We ran r2SCAN+DMFT at 600 K with a fixed double counting, paramagnetic, with an assumed rate for phonons on ScMnCo4Al2 in #123 (double counting: fixed, bands: r2scan, kelvin: 600) and found that its paramagnetic ρ_DMFT(600 K) is 237 μΩ·cm.
We ran DFT-r2SCAN on ZrSnO4 in #47 (temperature: 300, grain: 20) and found that its largest eigenvalue of κ_lat (r2SCAN, phonon BTE, T = 300 K) is 31.03 W m-1 K-1, its κL (avg., isotopically pure, 300 K, r2SCAN-BTE) is 24.83 W m-1 K-1, its r2SCAN BTE 4ph share of heat-carrying phonon scattering at T = 300 K is 5.9 %, its r2SCAN BTE mean free path Λ50 at 50% thermal conductivity accumulation at 300 K is 47.1 nm, its lattice thermal conductivity κa at 300 K from r2SCAN BTE calculations is 20.62 W m-1 K-1 and its κL along b at 300 K (r2SCAN, phonon BTE) is 20.86 W m-1 K-1.
When YAlO in #129 is calculated with r2SCAN, for the best-conducting or the mean polarisation, the lowest plasmon resonance energy (max-conductivity or avg. polarization) is 4.86 eV.
When Mn4Fe in #198 is calculated with DFT-r2SCAN, the density is 6.77 g/cc, the E_hull (compound itself excluded from the hull) is 51 meV per atom, the cohesive energy is 3.47 eV per atom and the DOS at EF is 0.18 per eV per atom.
When Sc2CuN in #129 is calculated with DFT-r2SCAN, the density is 4.89 g/cc, the E_hull (compound itself excluded from the hull) is 60 meV per atom, the cohesive energy is 5.35 eV per atom and the DOS at EF is 0.37 per eV per atom.
We ran DFT-r2SCAN on ScTi2B2N2 in P-6m2 and found that its volume is 9.6 Å³/atom.
We ran DFT-r2SCAN on Hf2CO in P4/mmm and found that its net magnetization is 0.00 μB per atom.
We ran DFT-r2SCAN on PdPt2S3 in P42/mmc and found that its density is 8.76 g/cc, its E_hull (compound itself excluded from the hull) is 2 meV per atom and its cohesive energy is 4.57 eV per atom.
When Al2CN in #115 (start: PBEsol) is calculated with G0W0@PBEsol, the electron lifetime at 2 eV (G0W0 on PBEsol) is 22.0 fs, the hot-electron inelastic scattering length at 2 eV by G0W0 starting from PBEsol is 12.8 nm, the hole lifetime at 2 eV (G0W0 on PBEsol) is 3.4 fs, the hole inelastic mean free path at 2 eV (G0W0 on top of PBEsol) is 1.4 nm and the hot-electron inelastic scattering length at 5 eV by G0W0 starting from PBEsol is 3.6 nm.
When MgHf3S6 in #12 is calculated with r2SCAN+rVV10, the density is 6.27 g/cc, the E_hull (compound itself excluded from the hull) is 49 meV per atom, the cohesive energy is 5.76 eV per atom and the DOS at EF is 0.36 per eV per atom.
We ran DFT-r2SCAN on Sc2Si3O9 in #2 and found that its theoretical band gap is 5.05 eV.
We ran DFT-r2SCAN on Cd2Te3O8 in #1 and found that its theoretical band gap is 3.72 eV.
When HfTe in P-3m1 is calculated with r2SCAN+D4, the net magnetization is 0.00 μB per atom.
When a (331) slab of sodium auride (NaAu) in #225 is calculated with DFT-r2SCAN, the E_surf is 0.05 J/m2.
When LiIr2SnGe2 in #194 is calculated with DFT-r2SCAN, the rigidity modulus is 63 GPa and the Young modulus is 166 GPa.
We ran DFT-r2SCAN on Al9PbBi2Sb7Te in R3m and found that its rigidity modulus is 29 GPa and its Young modulus is 73 GPa.